Computed values

We ran DFT-PBEsol on orthorhombic Cu₃PSe₄ (copper selenophosphate) in Pmn2₁, No. 31 ((100) in-plane biaxial strain of +1%, no out-of-plane cell relaxation) and found that its strain energy Es is 1.925 meV per atom and its avg. in-plane stress (+ = tension) is 1.670 GPa. We ran DFT-PBEsol on monoclinic hafnium niobium titanium oxide (HfNbTi₂O₈) in Cm, No. 8 (+1.5% (001) biaxial strain) (remark: doubtful) and found that its density of states within about 0.4 eV of the Fermi energy is 0.355 states/eV per atom. In experiments on ZnO (P63mc), the formation enthalpy is -348.28 kJ/mol, or -1.8048 eV/atom (298.15 K). When ZnO in P63/mmc is calculated with SCAN (remark: doubtful: it includes the strain energy of another functional's geometry), the formation energy from the elements is -1.36 eV/atom. When W2MoO9 in P-3m1 is calculated with DFT (LDA), the formation energy from the elements is -2.42 eV/atom.